Ag1 Al1 Cu1 Ni1 in F-43m, no. 216 by SevenNet-0 (machine-learned potential) -> c11 133.0 GPa, c12 133.2 GPa, c44 48.71 GPa